Simulation summary

| crystal | symmetry | system | functional | result |
|---|---|---|---|---|
| Zr2Ni | I4/mcm | at 1.5 GPa | r2SCAN | DOS within ~0.2 eV of E$_F$ 0.924 states/eV per atom; direction-averaged ω$_p$ 3.197 eV; ω$_p$ (basal plane) 3.407 eV; intraband plasma frequency ω$_p$ (E ∥ c) 2.729 eV; direction-averaged resistivity scaling figure of merit (ρ$_{0λ}$) 14.01 10⁻¹⁶ Ω m²; basal-plane ρλ 12.91 10⁻¹⁶ Ω m² |
| TlCd | P4/mmm, no. 123 | - | PBEsol | bulk modulus B 40 GPa |
| Ta2RuAg | I4/mmm | - | PBEsol | C$_{44}$ 115.0 GPa; direction-averaged ω$_p$ 5.786 eV; ω$_p$ (basal plane) 5.886 eV; intraband plasma frequency ω$_p$ (E ∥ c) 5.580 eV; direction-averaged resistivity scaling figure of merit (ρ$_{0λ}$) 8.358 10⁻¹⁶ Ω m²; basal-plane ρλ 8.348 10⁻¹⁶ Ω m² |
| CaCu$_2$Sb$_2$ | P$\bar{3}$m1, no. 164 | - | PBEsol | volume per atom 22 Å³ per atom |